Computed values

TiMn3Au8 (Immm) / PBEsol (remark: doubtful: it relaxed to a cell whose proportions differ from the given one's by over 8%) / compression modulus: 157 GPa
AuBrCl (No. 11) / rVV10 / compression modulus: 22 GPa
CMgTi3 (No. 221) / PET-MAD-S 1.6 (machine-learned potential) / compression modulus: 158 GPa
LuScNb2O8 (Cm) / MACE-MPA-0 (machine-learned potential) / compression modulus: 132 GPa
CaAgSb (F-43m) / PET-OMat-S (machine-learned potential) / compression modulus: 49 GPa
Si2VZr2 (No. 127) / PBEsol / compression modulus: 160 GPa
BaClO (No. 12) / MACE-MPA-0+D3(BJ) (machine-learned potential) / compression modulus: 30 GPa
FeMnZn4 (No. 123) / HSE06 / compression modulus: 89 GPa
half-Heusler IrSbZr / LDA / compression modulus: 183 GPa
In3PSb2 (No. 44) / AM05 / compression modulus: 47 GPa
BiO6SbSnSr (No. 146) / MACE-MPA-0 (machine-learned potential) (remark: doubtful: the cell is unstable against strain in DFT) / compression modulus: 29 GPa
As3In5PSb (No. 44) / PET-MAD-S 1.6+D3(BJ) (machine-learned potential) / compression modulus: 56 GPa
S3TeW2 (No. 6) / HSE06+D3(BJ) / compression modulus: 72 GPa
Al3RuTaTi (No. 38) / MACE-MPA-0 (machine-learned potential) / compression modulus: 159 GPa
GaNiZr4 (No. 97) / MACE-MPA-0 (machine-learned potential) / compression modulus: 101 GPa
AlO4ScZn (No. 160) / rigid-ion Morse (force field) / compression modulus: 201 GPa